formula; case; functional; remark; result
an extra W atom in amorphous W50Si20N30; relaxed from the largest voids, mean over sites; RPBE on r2SCAN geometries; "the same calculation in r2SCAN missed its lab check; a learned potential made the glass; the glass settled further at some sites; other atoms move most in some hops; single hops understate the barrier to diffusion"; "activation energy of the lowest-barrier elementary jump 1.63 eV; E_sol at the saddle point of the easiest hop, referenced to bulk W 2.24 eV"
single interstitial Ag atom in a-Ru₈₀P₂₀; relaxed from the largest voids, site-averaged; RPBE on r2SCAN geometries; "the same calculation in r2SCAN missed its lab check; a learned potential made the glass; single hops understate the barrier to diffusion"; activation energy of the lowest-barrier elementary jump 1.61 eV
single interstitial Pt atom in a-WN; relaxed from the largest voids, site-averaged; PBEsol on r2SCAN geometries; "the same calculation in r2SCAN missed its lab check; a learned potential made the glass; some hops don't start from their lowest state; the glass settled further at some sites; other atoms move most in some hops; single hops understate the barrier to diffusion"; "activation energy of the lowest-barrier elementary jump 1.71 eV; E_sol at the saddle point of the easiest hop, referenced to bulk Pt 2.32 eV"
single interstitial V atom in a-Ti₄₂C₁₇N₄₁; relaxed from the largest voids, site-averaged; r2SCAN; "this method missed its lab check; a learned potential made the glass; single hops understate the barrier to diffusion"; "activation energy of the lowest-barrier elementary jump 1.05 eV; E_sol at the saddle point of the easiest hop, referenced to bulk V 0.25 eV"